PBE+U run on Ni₂Tc₂O₇ (I4₁/amd) finished: lattice constant a = 7.068 Å, lattice constant c = 9.963 Å
r2SCAN run on W₃Pt (Cmmm), under 4.5 GPa pressure finished: lattice constant a = 3.312 Å, lattice constant b = 4.286 Å, lattice constant c = 8.749 Å, density = 19.96 g/cm³, mean distance to the nearest neighbour = 2.709 Å, mean distance from the Pt site to its 14 nearest neighbours = 2.892 Å
PBEsol run on NaCuTa₂O₆ (R3), under 2 GPa pressure finished: lattice constant a = 5.316 Å, lattice constant c = 13.78 Å, density = 8.041 g/cm³, mean distance to the nearest neighbour = 2.013 Å, mean distance from the Cu site to its 3 nearest neighbours = 2.053 Å
PBEsol run on SrPdCdGa₂ (P4/nmm) finished: lattice constant a = 4.405 Å, lattice constant c = 10.90 Å, density = 7.000 g/cm³, mean distance to the nearest neighbour = 2.725 Å